Calculations on an ordered monolayer of the thiol C11H24S (R-SH → RS* + H*, R = undecyl, H* on a surface anion) on clean (001) surface of monoclinic WO₃ (coverage 1.84 molecules nm⁻², 1 per surface cell) with rev-vdW-DF2 (remark: this kind of calculation missed its lab check; protons moved, so the layer isn't quite the equation's product) yield a height of the monolayer's topmost atom above that of the uncoated surface, excluding hydrogen atoms of 5.6 Å.
Calculations on the etch step (*O)3Si(OH) + HF(g) → (*O)3SiF + H2O(g) (HF replacing OH, with a neighbouring group of the surface as the proton's relay) on α-quartz SiO2(10-10) with 7.6 vicinal silanols per nm² (simulation cell of 1.31 nm²) with HSE06-D3(BJ)//r2SCAN+rVV10 (remark: r2SCAN+rVV10 missed its lab check on barriers; a higher saddle may lie on the way) yield an activation barrier relative to the adsorbed reactants of 1.70 eV, a TS energy relative to isolated reactants of 1.05 eV, an activation energy of the reverse reaction starting from the adsorbed products of 1.39 eV and an overall energy barrier (largest increase from any state to a subsequent one, including desorption) of 1.73 eV.
With rev-vdW-DF2//r2SCAN+rVV10, we obtain for the reaction Hacac → acac* + H* (by O-H scission; Hacac = acetylacetone (enol)) on clean ruthenium (0001) surface (A = 1.01 nm² per cell) (remark: r2SCAN+rVV10 missed its lab check on barriers) an activation energy from the adsorbed state of 0.91 eV and an E_TS relative to the separated reactants of -0.75 eV.
With rev-vdW-DF2 on r2SCAN+rVV10 geometries, we obtain for one Cl2 molecule in carbon-bridged OSG (SiCOH) with bridging CH₂:O = 1:3 (model Si₃₂C₁₆O₄₈H₃₂) (lowest-energy site in one cell, centered 3.21 Å from the nearest atom of the pristine glass, shortest contact Cl–O 2.70 Å) (remark: not checked against measurements; the glass is a bond-switching model; for the intact gas, which may also react with the glass) a ΔE_sol (free gas → dissolved state, negative if exothermic) of -0.59 eV.
With PBEsol, we obtain for C replacing O in the W(110) / a-Al₂O₃ / W(110) stack with 6.2 O atoms per nm² in excess (at interface 1, 1.2 Å away from the last atomic plane of the electrode, bonded to 1×Al and 3×W, 8.8×10¹³ cm⁻²) (remark: one site in one model; only its sign was checked against measurements) a ΔSBH for electrons (positive = increase in effective work function) of 0.20 eV.
Calculations on gaseous CF2=CH (name: 2,2-difluorovinyl radical) with ωB97M-V//ωB97X-D3(BJ) (remark: not checked against measurements) yield an ionisation energy (vertical) of 10.55 eV, a vertical electron affinity of 1.29 eV and an anion VDE of 2.61 eV.
With HSE06 on r2SCAN+rVV10 geometries, we obtain for wurtzite AlN with In on 16.7% of the cation sites ((0001) film at +2% biaxial strain, one quasi-random Al40In8N48 cell) (remark: this method missed its lab check) a calculated bandgap energy (counting any defect levels) of 3.91 eV.
Calculations on clean NiAl(110) with adsorbed TaCl₅ (adsorbed as the whole molecule, 1.08 per square nanometre) with r2SCAN+rVV10 yield a slab deformation energy of 0.23 eV, a ΔE_def of the adsorbate of 2.37 eV, an interaction energy of the deformed adsorbate and surface of -4.35 eV, an E_ads,nl (nonlocal dispersion part of the adsorption energy) of -0.68 eV, an adsorption ΔZPE of 0.00 eV and a highest normal-mode wavenumber of the adsorbate in the harmonic approximation of 336 cm⁻¹.
With ωB97X-D3(BJ), we obtain for gaseous Fe(CO)4(NH3)⁻ (doublet, in loosely held pieces, anion of: amminetetracarbonyliron) a charge on the Fe atom from Hirshfeld population analysis (HPA) of -0.15 e and a Hirshfeld atomic spin population of iron of 0.83.
Calculations on reacted MgCp2 (split into C5H5Mg (on O and Zn) and C5H5 (on In)) on bare a-InGaZnO₄ surface (θ = 0.86 nm⁻²) with r2SCAN on r2SCAN+rVV10 geometries (remark: one small patch, and a learned potential made the glass; other products may be lower) yield a change in the vacuum energy level from the adsorbate-free to the adsorbate-covered surface of -0.42 eV.
With r2SCAN+rVV10, we obtain for the reaction SiH3* + H* → SiH2* + H2(g) (elimination from an adsorbed fragment; the group's H leaves with the other site's H) at two bonded surface atoms (Ge-SiH3 and Ge-H) on otherwise hydrogen-covered silicon (110) surface (A = 1.25 nm² per surface cell) (remark: not checked against measurements; the path's product lies well above the lowest) an energy change of reaction, final state = separated products of 2.00 eV, a reaction energy ΔE before by-product desorption, products adsorbed of 1.93 eV and a desorption energy of the gaseous product of 0.07 eV.
Calculations on the reaction Hacac → acac* + H* (by O-H scission, opening one of the surface's Si-N bonds; Hacac = acetylacetone (enol)) on a-Si₃N₄ slab terminated by NH₂ (4.3 nm⁻²) and NH (4.3 nm⁻²) (A = 1.16 nm² per cell) with rev-vdW-DF2//r2SCAN+rVV10 (remark: r2SCAN+rVV10 missed its lab check on barriers; its edge-sharing tetrahedra may be unusually reactive; one patch of a glass that a learned potential made; the slab has a lower form) yield an activation energy from the adsorbed state of 0.40 eV and an E_TS relative to the separated reactants of -0.27 eV.